Ta$_2$NbMo$_{13}$ (P4/mmm) by HISS -> mixing enthalpy with respect to Pm$\bar{3}$m Nb$_3$Mo$_{13}$ and Pm$\bar{3}$m Ta$_3$Mo$_{13}$ 0.248 meV/atom